CuIn<sub>2</sub>(AsF<sub>6</sub>)F<sub>8</sub> (space group #2) by HSE06+D3 => computed minimum direct band gap 2.90 eV, computed E<sub>g</sub>^SOC 2.90 eV, crystallographic density D<sub>x</sub> 4.08 g/cm3, decomposition energy (negative if stable) 22 meV/atom
RhPdAuIn2(110) (space group Cmmm, no. 65) by r2SCAN+rVV10 => surface energy γ 1.48 J/m²
monoclinic tungsten(IV) oxide by r2SCAN+U => formation energy from the elements -1.98 eV per atom [measured: formation enthalpy = -570 kJ/mol, or -1.97 eV/atom (298 K)]
NaReN<sub>2</sub> (space group #194) by r2SCAN => crystallographic density D<sub>x</sub> 9.43 g/cm3, decomposition energy (negative if stable) 6 meV/atom, cohesion energy 5.00 eV per atom
Ge2TeI2 (space group R-3m) by HSE06+D3 => net magnetic moment μ 0.00 μ_B/atom
Mg32TeSe25S6 (space group P3m1) by r2SCAN => crystallographic density D<sub>x</sub> 3.09 g/cm3, decomposition energy (negative if stable) 9 meV/atom, cohesion energy 3.64 eV per atom
(01-12)-oriented InAlO<sub>3</sub> surface (space group #148) by r2SCAN => surface energy γ 1.49 J/m²
Nb4Pt4In3Ga (space group Pmm2) by r2SCAN+rVV10 => shear modulus of elasticity 60 GPa, Young modulus 162 GPa
MgIrB (space group P6222), (10-10) surface by RPBE => C adsorption energy (RPBE) 2.02 eV
LuBi<sub>3</sub>O<sub>6</sub> (space group #148) by r2SCAN => energy of the self-trapped electron level below the conduction band edge 1.93 eV, E<sub>ST</sub> (electron) 0.48 eV, electron self-trapping energy at a metal or metalloid site 0.48 eV
KZr<sub>30</sub>Ge<sub>6</sub>Si<sub>2</sub>N<sub>10</sub>Te<sub>4</sub> (space group #38) by r2SCAN => computed band-gap energy 0.00 eV
(100)-oriented Cs<sub>2</sub>GeSi surface (space group #15) by r2SCAN+rVV10 => ionization potential (semilocal DFT) 2.23 eV, electron affinity (semilocal DFT) 0.49 eV